DFT results

formula; space group; case; method; remark; result
HfF4 (-111) surface; -; reaction Hf(acac)* + F* + Hacac(g) → Hf(acac)2* + HF(g) at a top Hf atom (originally bonded to 6 F), 1.78 nm^2 surface supercell; r²SCAN+rVV10; not checked against measurements; reaction energy ΔE for taking up the ligand -0.46 eV
an O vacancy near the interface of amorphous HfO2 on amorphous SiO2; -; 2.0 Å into the amorphous HfO2 from interface 1; r²SCAN; "one site in one model; shallow levels aren't counted; the defect moves or rebonds away from this site; a lower structure may be missing"; "stable charge state at the VBM of amorphous HfO2 2 e; stable charge state with the Fermi level at the conduction band minimum of a-HfO2 -2 e"
a-Si:H with 10 at.% H (H12Si108 model); -; reaction Si-H + NH3 → Si-NH2 + H2 of one molecule with one Si-H bond, at a 1.5 Å bond chosen as representative, where the Si under attack has one H neighbor at 1.50 Å and three Si at 2.30, 2.32 and 2.32 Å, and the leaving H is bound to 1 Si; r²SCAN+rVV10; "this method missed its lab check on reaction energies; a learned potential made the glass; some cells of the glass have a lower form"; "ΔG of reaction with the byproduct outgassed at 25 °C, 1 bar per gas -0.32 eV; ΔG of reaction with the byproduct outgassed at 400 °C, 1 bar per gas -0.23 eV; ΔG of reaction with the byproduct outgassed at 900 °C, 1 bar per gas -0.16 eV"
otherwise H-terminated Ge(001)-(2×1); -; "reaction PH2* + H* → PH* + H2(g) (elimination from an adsorbed fragment; the group's H leaves with the other site's H) at neighbouring atoms of two dimers in one row (Ge-PH2 and Ge-H), periodic surface cell, 2.56 nm²"; RPBE//r²SCAN+rVV10; "not checked against measurements; a spin crossing wasn't calculated"; Ea 1.90 eV
amorphous Ga-Zn oxide (Ga:Zn = 5:1); -; "Ga atom (bonded to 4 O; 3.97 Å from the defect) at interstitial H (charge -1; as a hydroxyl; nearest metals Ga at 2.4 Å, Ga at 2.5 Å, Zn at 2.8 Å, Ga at 2.9 Å and Ga at 3.0 Å)"; HSE06 on r²SCAN geometries; "such values missed their lab check; a learned potential made the glass; metals trap two of the electrons; includes a lasting rearrangement of the glass; the sign means little, as η is near 1"; ⁷¹Ga quadrupolar coupling constant C_Q -8.4 MHz
clean Pd(111); -; "surface Pd atom (bonded to 9 Pd, and to O of the adsorbate; level with the adsorbate-free surface's top heavy atom) beside intact adsorbed hexafluoroacetylacetone (enol), adsorbed at a surface density of 0.95 × 10¹⁴ per cm²"; r²SCAN on r²SCAN+rVV10 geometries; -; "Q_Bader of Pd (ground state) 0.14 e; Bader charge of Pd with the core hole (hole charge included) 0.28 e"
ZnF2(110) carrying one additional ZnF2 formula unit; -; reaction Zn* + 2 F* + SiBr4(g) → ZnFBr(g) + SiFBr3(g) at the added Zn atom (originally bonded to 5 F), 1.65 nm^2 surface supercell; rev-vdW-DF2//r²SCAN+rVV10; r2SCAN+rVV10 missed its lab check on which materials etch; overall reaction energy per atom removed 0.53 eV
Mo at the coincidence interface of W(001) with TiN(001); -; one solute atom per 0.80 nm², matched at 8:9 surface cells, rotated by 45°, TiN strained by -0.2% and -0.2%; RPBE; "the same calculation in r2SCAN missed its lab check; an idealized interface, with no sites tried inside the TiN"; solute-induced change in the work of separation per solute atom in the Rice-Wang model, solute on the W side after fracture (negative = embrittling) -0.29 eV
Y2O3 in its bulk form; Ia-3; etch reaction 1/2 Y2O3(s) + 3 HCl(g) + N2H4(g) → YCl3(N2H4)(g) + 1.5 H2O(g); rev-vdW-DF2//r²SCAN+rVV10; only r2SCAN+rVV10 has a lab check's verdict; overall reaction energy per atom removed -0.31 eV
clean Ag(111); -; ordered monolayer of the phosphonic acid C10H6F17O3P (R-PO(OH)2 → RPO3* + H2, R = 1H,1H,2H,2H-perfluorodecyl); rev-vdW-DF2; "not checked against measurements; a small difference, which magnifies errors"; "reaction energy per additional molecule as coverage goes from 2.32 to 2.78 nm⁻² (negative if favourable) -0.8 eV; reaction energy per additional molecule as coverage goes from 2.78 to 3.47 nm⁻² (negative if favourable) -0.6 eV"
hydroxylated monoclinic HfO2(-111), with 2.3 terminal OH and 2.3 bridging OH per nm²; -; "surface O atom (bonded to H and Hf, and to Si of the adsorbate; 0.2 Å above the adsorbate-free surface's top heavy atom) beside intact adsorbed SiMe2Cl2, coverage 0.76 per nm²"; r²SCAN on r²SCAN+rVV10 geometries; "partly dissociated, with a bond stretched by over 18%; at best metastable, as a reacted form is lower"; "Q_Bader of O (ground state) -1.48 e; Bader charge of O with the core hole (hole charge included) -0.94 e"
clean MgO(100); -; "surface Mg atom (bonded to 5 O, and to F of the adsorbate; 0.1 Å above the adsorbate-free surface's top heavy atom; one of 2 alike) beside intact adsorbed ClF3, adsorbed at a surface density of 0.71 × 10¹⁴ per cm²"; r²SCAN ΔSCF on r²SCAN+rVV10 geometries; "its lab check passed, but had no case like this; at best metastable, as a reacted form is lower"; "Mg 2p3/2 CLS relative to the substrate component 0.68 eV; ΔBE_initial(Mg 2p3/2) vs. substrate peak 0.43 eV; Mg 2p3/2 final-state shift vs. the substrate line 0.25 eV"